When a C atom (in C8H13Pt; bonded to 3 H and Pt; C-Pt 2.02 Å) of the adsorbed product of the step Pt(MeCp)Me3 → Pt(MeCp)Me2* + Me* on bare Rh(111) (coverage 1.01 per nm²) is calculated with RPBE ΔSCF on r2SCAN+rVV10 geometries (remark: not checked against measurements; the product may have lower forms), the C 1s BE shift (adsorbate-free surface WF added, ref. C bonded to 3 H and Pt in MeCpPtMe3 gas) is -1.00 eV.
We ran RPBE on r2SCAN geometries on the recoil ejection of Mo from the surface of initially bare Mo(100), then modified (added F: 10.1 per nm²) (kick along the outward normal to the Mo atom, which has 9 Mo-Mo and 2 Mo-F bonds to the surface and lies 1.43 Å below the highest atom, 0.79 nm² cell at 0 K) (remark: the same calculation in r2SCAN missed its lab check on differences between elements' cohesive energies) and found that its unrelaxed removal energy of neutral Mo (all atoms fixed) is 7.50 eV.
We ran rev-vdW-DF2 on the reaction Rh(CH2CHCH2)(CO)2* → Rh(CO)2* + CH2CHCH2* on Si-terminated MnP-type RhSi(011) (axes b < a < c) precovered with 12.6 H per nm² (1.58 nm² cell) (remark: this method missed its lab check on clean surfaces' barriers; the surface itself rearranges; the layer rearranges into a higher form than its reference, and a lower one may exist; only an estimate, as no saddle converged) and found that its E_TS relative to the gas-phase reactant is -1.17 eV and its change in apparent activation energy relative to the clean surface, both measured from the gas phase is 1.50 eV.
When an O atom (bonded to 1 In and 2 Ga; 3.73 Å from the defect) at interstitial H (charge -1; as a hydroxyl; nearest metals Ga at 2.4 Å, Ga at 2.5 Å, Ga at 2.8 Å, In at 2.9 Å and In at 3.2 Å) in amorphous In-Ga oxide (In:Ga = 1:2) is calculated with LAK on r2SCAN geometries (remark: such values missed their lab check; a learned potential made the glass; metals trap two of the electrons, and in HSE06 such forms are almost never as stable as charge +1; includes a lasting rearrangement of the glass), the ¹⁷O quadrupolar coupling constant C_Q is 4.48 MHz.
When Al(CH3)2Cl adsorbed on the mixed aluminum/rhodium-terminated (110) face of RhAl already covered with 5.9 chlorine atoms per square nanometer (1.01 nm² cell) is calculated with r2SCAN+rVV10//rev-vdW-DF2 (remark: the same calculation in rev-vdW-DF2 missed its lab check on clean surfaces; the layer rearranges into a higher form than its reference, and a lower one may exist; an adsorbed state may be short-lived), the E_ads (negative if bound) is -1.25 eV and the ΔΔE_ads vs. clean surface (positive = weaker binding) is 0.61 eV.
When the reaction Hf-O + CH3OH → Hf-OCH3 + H-O of one molecule with one Hf-O bond in a-HfSiO4 (at one 2.19 Å bond picked as typical, with the attacked Hf bonded to 7 O, and the leaving O to 1 Si and 2 Hf at angles of 87° and 136° to the bond) is calculated with PBE0-D3(BJ) on r2SCAN+rVV10 geometries (remark: not checked against measurements; a learned potential made the glass; other bonds change too; the search is unsure in glasses with a metal), the pre-reaction complex (PRC) formation energy from the free gas molecule and the empty glass host is -1.02 eV.
We ran DFT-r2SCAN on C_P substitutional defect in the P core of a pure-edge Lomer dislocation in GaP (F-43m, #216) (Burgers vector 1/2⟨110⟩, line along ⟨110⟩, glide plane (001), core structure: 5/7 ring, one defect per 15.4 Å of line) (remark: the crystal between the cell's cores is strongly sheared) and found that its d_NN(C) at the dislocation core, q = -1 is 1.94 angstrom, its Löwdin atomic charge of C at the dislocation core (defect charge state -1) is -0.82 e, its distance from the dislocation core center to the most stable site, q = -1 is 3.8 angstrom and its ΔV/V (Voronoi) of its most favorable site in the clean core (q = -1) is -10.9 %.
When the reaction IrCp(CO)2* → Ir(cyclo[CCHCHCHCH])(CO)2* + H* on Ir(111) precovered with 1.9 (Cp) per nm² (1.61 nm² cell) is calculated with harmonic transition-state theory on rev-vdW-DF2 (remark: this method missed its lab check on clean surfaces' barriers; an adsorbate's ring lies on the surface, and has nearly left its metal; the layer has a lower arrangement that the search missed; may be too fast, as any rise to the separated fragments isn't counted), the log10 k_f(200 °C) in s⁻¹ is 8.3, the log10 k_f(300 °C) in s⁻¹ is 9.3 and the log10 k_f(400 °C) in s⁻¹ is 9.9.
When one impact of a neutral 15 eV Ar atom on chlorinated monoclinic HfO2(-111), with 2.3 terminal Cl and 6.9 bridging Cl per nm² (incident along the normal, aimed at a point 0.1 Å from the highest Hf atom, on a line that passes 0.10 Å from Hf at the top and 1.27 Å from O 1.5 Å below the top, slab at 0 K, depths below the host's highest atom, negative above it) is calculated with r2SCAN molecular dynamics (remark: one trajectory, not a mean), the E_kin of the slab at 54.8 fs is 5.80 eV, the E_kin of the slab at 68.4 fs is 5.08 eV, the E_kin of the slab at 81.9 fs is 4.74 eV, the E_kin of the slab at 95.1 fs is 3.82 eV, the E_kin of the slab at 108.2 fs is 3.42 eV and the E_kin of the slab at 121.3 fs is 3.49 eV.
We ran LAK on r2SCAN geometries on a Ga atom (bonded to 4 O; 3.37 Å from the defect) at interstitial H (charge -1; as H on metal; nearest metals Zn at 1.7 Å, Zn at 1.7 Å, Zn at 3.2 Å, Ga at 3.3 Å and Ga at 3.3 Å) in a-GaZnO (Ga:Zn = 1:1) (remark: such values missed their lab check; a learned potential made the glass; usually not the lowest form at this charge) and found that its ⁷¹Ga C_Q is 16.9 MHz.
When O at an interstitial site in amorphous Ga-Zn oxide (Ga:Zn = 1:2 at. ratio) (at a site where it rests at charge 0 as a peroxide ion, with O bonded to Zn at 1.96 Å, Ga at 1.98 Å, and O bonded to Ga at 1.89 Å, Zn at 2.08 Å, Fermi level at the conduction band minimum, against ½O2) is calculated with DD-PBE0 (remark: a learned potential made the glass; not checked against measurements, and a related check on crystals missed; a single hole may be bound too weakly; one site in one model), the E_f (q = -1) is -0.77 eV.
We ran r2SCAN+rVV10 on the etch step (*C)2(*CF)CF + HF(g) → (*C)(*CF)CF2 + *CH (HF breaking the C-C back bond) on C(100)-(2×1):F diamond with one F per dimer C (1.01 nm² cell) and found that its C-F distance at the transition state (a bond that the reaction forms) is 1.85 Å, its C-H distance at the transition state (a bond that the reaction forms) is 1.28 Å, its fluorine–hydrogen separation in the transition state for the bond that breaks is 1.15 angstrom, its TS bond distance of the C–C bond cleaved in the reaction is 2.23 angstrom and its lower bound on the imaginary frequency of the transition state is 1258 cm^-1.
When the gas-phase ligand-exchange reaction Pt(CH3)2(CO)2 + GeH4 → PtH(CH3)(CO)2 + GeH3CH3 is calculated with ωB97X-D3(BJ), the Pt-H distance (new bond, first product) is 1.60 angstrom, the first-product Mayer bond order for the newly created Pt–H bond is 0.85, the Hirshfeld atomic charge of platinum in product 1 is 0.19 e, the length of the newly formed Ge–C bond in the second product is 1.95 angstrom, the Mayer bond order of the second product's new germanium–carbon bond is 1.06 and the Hirshfeld partial charge q(Ge) in the second product is 0.28 e.
We ran r2SCAN+rVV10 on a gain peak (mostly the O-H stretch of hydrogen-bonded OH bonded to two Al; the higher in wavenumber of 2 such) in the infrared difference spectrum (after less before, reacting groups only, field normal to the surface, 20 cm-1 line width) of the step O-SiMe3* + AlMe3 → O-AlMe2* + SiMe4 (earlier: SiMe3(NMe2) binds at O-H and loses NMe2 as HNMe2) on hydroxylated α-Al2O3(0001) surface with 15.3 bridging OH groups per nm² (1.4 nm² cell) (remark: such values missed their lab check in r2SCAN+rVV10; the product may have lower forms) and found that its ω_harm is 3834 cm^-1.
When AlH(CH3)2Cl* → Al(CH3)2Cl* + H* on the Al-terminated NiAl(100) surface is calculated with RPBE//rev-vdW-DF2 (remark: this method puts whole depositions too far uphill; a bond is so stretched that an adsorbate may be little more than its pieces), the reaction energy with each species adsorbed separately is -0.15 eV.
When a surface N atom (bonded to H and 3 Ti, and to Al of the adsorbate; 0.2 Å above the adsorbate-free surface's top heavy atom) beside the adsorbed product of the step N-H* + AlCl3 → N-AlCl2* + HCl on fully NH-covered TiN(111), with NH on the N sites that continue the bulk lattice (coverage 1.08 per nm²) is calculated with RPBE ΔSCF on r2SCAN+rVV10 geometries (remark: its lab check passed, but had no case like this; an idealized termination; the product may have lower forms), the BE(N 1s) relative to the Fermi edge with single-line experimental calibration is 397.20 eV and the XPS chemical shift of N 1s from the substrate component is -0.02 eV.
We ran DFT-r2SCAN on an O atom (bonded to 1 In, 1 Ga and 1 Zn at 1.86 to 2.07 Å) in non-crystalline In–Ga–Zn oxide with [In]:[Ga]:[Zn] = 1:1:2 (defect-free, quenched sample 7) (remark: such values missed their lab check; a learned potential made the glass) and found that its ¹⁷O quadrupolar coupling constant C_Q is 3.25 MHz and its electric field gradient asymmetry parameter is 0.84.
When a Ga atom (bonded to 4 O; 2.38 Å from the defect) at interstitial H (charge -1; as H on metal; nearest metals Ga at 1.7 Å, Zn at 1.7 Å, Ga at 2.4 Å, In at 2.9 Å and In at 2.9 Å) in non-crystalline In–Ga–Zn oxide with [In]:[Ga]:[Zn] = 3:2:1 is calculated with HSE06 on r2SCAN geometries (remark: such values missed their lab check; a learned potential made the glass; usually not the lowest form at this charge), the ⁷¹Ga C_Q is 20.0 MHz.
We ran RPBE ΔSCF on r2SCAN+rVV10 geometries on a C atom (bonded to 3 H and N; one of 6 alike) of intact adsorbed ZrCp(NMe2)3 on clean Cu(111) (coverage 0.67 per nm²) (remark: its lab check passed, but had no case like this) and found that its BE(C 1s) relative to the Fermi edge with single-line experimental calibration is 285.49 eV.
When an O atom (bonded to 2 Si at 1.61 to 1.65 Å with an angle of 148°; 2.2 Å from the defect's centre; 1.1 Å into the amorphous SiO2 from the Si0.5Ge0.5/SiO2 interface at the channel's upper face) at an O vacancy (charge 0; 0.1 Å into the amorphous SiO2 from the Si0.5Ge0.5/SiO2 interface at the channel's upper face) in a stack of HfO2 with an interfacial layer of SiO2 on Si0.5Ge0.5(001) strained to match silicon is calculated with PBEsol ΔSCF on HSE06 geometries (remark: atoms' shifts narrowly missed their lab check; one small model of the interface; the alloy is an ordered stand-in), the defect-induced shift in the O 1s binding energy of the same atom is -0.10 eV, the initial-state contribution to the O 1s core-level shift relative to the same atom without the defect is 0.10 eV and the final-state (screening) contribution to the O 1s binding energy shift relative to the same atom in the defect-free structure is -0.20 eV.
When a C-for-O substitution in hexagonal La2O3 (P-3m1, #164) (net spin 1 μB at charge +3 and 2 μB at charge +2, in a metastable form at charge +3) is calculated with DD-r2SCAN (remark: one charge is never the lowest (negative U)), the (+3/+2) level relative to the valence band maximum is 2.33 eV and the (+3/+2) level's depth below the conduction band minimum is 3.70 eV.
We ran DFT-HSE06 on an In atom (bonded to 4 O at 2.04 to 2.12 Å and 1 F at 2.21 Å; bonded to the added F; 0.7 Å into the amorphous HfO2 from the interface) at an O vacancy with added F (charge +1; 2.3 Å into the amorphous HfO2 from the interface) in a stack of bilayer of a-HfO2 on top of a-In2O3 (remark: one small model of the interface) and found that its ground-state intrinsic atomic orbital charge q_IAO of In is 1.21 e.
We ran r2SCAN-D4//rev-vdW-DF2 on solid Ba(C5Me5)2(C4H13N3) (C4H13N3 has SMILES NCCNCCN) (molecular crystal, space group C2/c, 4 formula units per primitive cell, an ordered model of a disordered crystal) (remark: the same calculation in rev-vdW-DF2 missed its lab check on differences between like compounds) and found that its subl. enthalpy (298 K) is 156.5 kJ/mol.
When the reaction Ti(CH3)Cl3* → Ti(CH2)Cl3* + H* on Al-terminated γ-TiAl(110) precovered with 17.5 Al per nm² (1.37 nm² cell) is calculated with RPBE//rev-vdW-DF2 (remark: DFT didn't follow the whole path), the E_TS relative to the gas-phase reactant is 1.09 eV and the change in apparent activation energy relative to the clean surface, both measured from the gas phase is 0.76 eV.
We ran DFT-HSE06 on Ga on Si's site next to Sc on Si's site in 4H-SiC (P63mc) (in its lowest form at each charge) (remark: the spin is unsure; not checked against measurements) and found that its V_rel (q = 0) is 13.0 Å^3, its slope of the defect formation energy versus biaxial strain in the (001) plane (tensile positive) for charge state 0 is -412 meV/%, its rate of change of the formation energy with uniaxial-stress tensile strain along [100], q = 0, lowest value over orientations is -165 meV/% and its strain derivative of the defect formation energy for uniaxial stress along [100] (tensile strain positive), charge state 0, maximum over defect orientations is -162 meV/%.
We ran PBEsol on rescaled r2SCAN geometries on a free-standing [2-1-10] NW (diameter 1.08 nm) of Ta2N (P-3m1, #164) (21 atoms per repeat, as Ta14N7) (remark: not checked against measurements) and found that its E − E_bulk per atom at 0 K is 0.951 eV/atom and its surface excess energy based on nominal area at 0 K is 3.10 J m-2.
When vacancy-mediated Li diffusion in AlTi2C (P63/mmc, #194) (on Al's site, paired with a vacancy of Al) is calculated with DFT-r2SCAN (remark: this method missed its lab check; a structure wasn't relaxed in its final electronic state), the E_a for diffusion at constant c_v is 0.80 eV.
We ran LAK ΔSCF on r2SCAN geometries on an In atom (with a share of the trapped electrons; neighbours O at 2.15, 2.16, 2.22 and 2.22 Å; nearest metal In at 2.73 Å; 2.15 Å from the defect) at an O vacancy holding one H (charge -1; as H on metal; the missing O was bonded to 3 In and 1 Ga; nearest metals In at 2.0 Å, Ga at 2.1 Å, In at 2.2 Å, In at 2.2 Å and Zn at 3.3 Å) in non-crystalline In–Ga–Zn oxide with [In]:[Ga]:[Zn] = 3:1:2 (remark: not checked against measurements; a learned potential made the glass; it may ionize in a larger cell; metals trap two of the electrons, and in HSE06 such forms are almost never as stable as charge +1; without the cell's charged background, about 0.2 eV higher per unit of positive charge) and found that its ΔE_B(In 3d) with respect to the pristine-film In average is -0.50 eV.
We ran transition-state theory with Eckart tunneling on PW6B95-D3(BJ)//ωB97X-D3(BJ) on the gas-phase silylation NbBr5 + SiHCl3 → Nb(SiCl3)Br4 + HBr (remark: not checked against measurements) and found that its log₁₀ of the second-order rate constant (cm³ molecule⁻¹ s⁻¹) in the infinite-pressure limit at 100 °C is -30.6, its log₁₀ of the second-order rate constant (cm³ molecule⁻¹ s⁻¹) in the infinite-pressure limit at 200 °C is -27.5, its log₁₀ of the second-order rate constant (cm³ molecule⁻¹ s⁻¹) in the infinite-pressure limit at 300 °C is -25.4 and its log₁₀ of the second-order rate constant (cm³ molecule⁻¹ s⁻¹) in the infinite-pressure limit at 400 °C is -24.0.
We ran HSE06 ΔSCF on r2SCAN geometries on a defect pair of the Ga vacancy and a P-for-N substitution in hexagonal GaN (charge -3, atom: P with 3 Ga at 2.23 to 2.24 Å, part of the defect) (remark: such values missed their lab check, which had only other elements) and found that its P 2p core-level shift with respect to P_Ga in the +2 charge state is -7.98 eV.
We ran transition-state theory with Eckart tunneling on r2SCAN-D4//ωB97X-D3(BJ) on the gas-phase reaction Rh(C2H4)2(acac) + GeH4 → RhH(C2H4)2(GeH3)(acac) (acac: acetylacetonate) (remark: the same calculation in ωB97M-V missed its lab check on rates; may be far slower at low pressure) and found that its log₁₀ of the second-order rate constant (cm³ molecule⁻¹ s⁻¹) in the infinite-pressure limit at 100 °C is -17.6, its log₁₀ of the second-order rate constant (cm³ molecule⁻¹ s⁻¹) in the infinite-pressure limit at 200 °C is -16.7, its log₁₀ of the second-order rate constant (cm³ molecule⁻¹ s⁻¹) in the infinite-pressure limit at 300 °C is -16.2 and its log₁₀ of the second-order rate constant (cm³ molecule⁻¹ s⁻¹) in the infinite-pressure limit at 400 °C is -15.7.
When F diffusing interstitially in MoSi2 (I4/mmm, #139) (in the fastest direction, within the (001) plane, under 1 bar of F2, as if the solution stayed dilute and no compound formed) is calculated with PBEsol + harmonic transition-state theory on rescaled r2SCAN geometries and vibrations (remark: not checked against measurements), the log₁₀ of the permeability Φ (atoms m⁻¹ s⁻¹) at 100 °C is -21.3, the log₁₀ of the permeability Φ (atoms m⁻¹ s⁻¹) at 400 °C is -3.7 and the log₁₀ of the permeability Φ (atoms m⁻¹ s⁻¹) at 800 °C is 4.6.